Calculated properties

Ag₃PS₄ in #31, Li interstitial (Liᵢ) by the study of a defect (r2SCAN, against HSE06's band edges) -> defect formation energy E_f (EF at midgap, most favorable chemical potentials) 0.93 eV, interstitial E_f at EF = Eg/2 (elemental chemical potential) -1.31 eV
anti-K2NiF4-type Bi₂Ca₄O, Cu-on-Ca substitution (CuCa) by the study of a defect (r2SCAN+rVV10, against HSE06's band edges) -> defect formation energy E_f (EF at midgap, most favorable chemical potentials) 1.14 eV
α-Y₂Si₂O₇, H interstitial (Hᵢ) by the study of a defect (r2SCAN, against HSE06's band edges) -> defect formation energy E_f (EF at midgap, most favorable chemical potentials) 0.97 eV
Cu3PSe4 in Pmn21, interstitial Cl by the study of a defect (r2SCAN, against HSE06's band edges) -> defect formation energy E_f (EF at midgap, most favorable chemical potentials) 2.31 eV, interstitial E_f at EF = Eg/2 (elemental chemical potential) 1.11 eV
CdBeGe₂As₄ in #82, H interstitial (Hᵢ) by the study of a defect (r2SCAN, against HSE06's band edges) -> defect formation energy E_f (EF at midgap, most favorable chemical potentials) 1.81 eV
SnZnAsP in #24, N interstitial (Nᵢ) by the study of a defect (r2SCAN, against HSE06's band edges) -> defect formation energy E_f (EF at midgap, most favorable chemical potentials) 3.35 eV, interstitial E_f at EF = Eg/2 (elemental chemical potential) 2.32 eV
ordered Mg₀.₅Hg₀.₅Te in #160, Cd interstitial (Cdᵢ) by the study of a defect (r2SCAN+rVV10, against HSE06's band edges) -> defect formation energy E_f (EF at midgap, most favorable chemical potentials) 0.86 eV, interstitial E_f at EF = Eg/2 (elemental chemical potential) 0.14 eV
AlCa₃Na₃P₄ in #186, Cu-on-Al substitution (CuAl) by the study of a defect (r2SCAN, against HSE06's band edges, with one trapped carrier's self-interaction removed) -> defect formation energy E_f (EF at midgap, most favorable chemical potentials) 1.00 eV
CuAu-type In₀.₅Ga₀.₅P, vanadium-on-In substitution by the study of a defect (r2SCAN, against HSE06's band edges) -> defect formation energy E_f (EF at midgap, most favorable chemical potentials) 1.35 eV
Sr₆CaSnB₆O₁₈ in #148, Cu interstitial (Cuᵢ) by the study of a defect (r2SCAN, against HSE06's band edges) -> defect formation energy E_f (EF at midgap, most favorable chemical potentials) 2.63 eV, E_f(Cu_i) at EF = E_VBM + Eg/2 with μ_Cu at its elemental value 2.63 eV
hexagonal Ga2S3 in P61, Co on Ga's site by the study of a defect (r2SCAN, against HSE06's band edges) -> defect formation energy E_f (EF at midgap, most favorable chemical potentials) 0.35 eV
CoSbS in P213, interstitial Mg by the study of a defect (r2SCAN, against HSE06's band edges) -> defect formation energy E_f (EF at midgap, most favorable chemical potentials) 5.88 eV, interstitial E_f at EF = Eg/2 (elemental chemical potential) 3.01 eV
BeSnP2 in I-42d, Ag atom occupying a Be lattice site by the study of a defect (r2SCAN, against HSE06's band edges) -> defect formation energy E_f (EF at midgap, most favorable chemical potentials) 1.10 eV
Zn3TeSe2 in Cc, interstitial Li by the study of a defect (r2SCAN+rVV10, against HSE06's band edges) -> defect formation energy E_f (EF at midgap, most favorable chemical potentials) 0.65 eV, interstitial E_f at EF = Eg/2 (elemental chemical potential) -0.66 eV
HgBiCsSe₃ in #63, N interstitial (Nᵢ) by the study of a defect (r2SCAN+rVV10, against HSE06's band edges) -> defect formation energy E_f (EF at midgap, most favorable chemical potentials) 3.82 eV, interstitial E_f at EF = Eg/2 (elemental chemical potential) 2.79 eV
zinc-blende AlP in #216, N interstitial (Nᵢ) by the study of a defect (r2SCAN, against HSE06's band edges) -> defect formation energy E_f (EF at midgap, most favorable chemical potentials) 3.26 eV, interstitial E_f at EF = Eg/2 (elemental chemical potential) 1.49 eV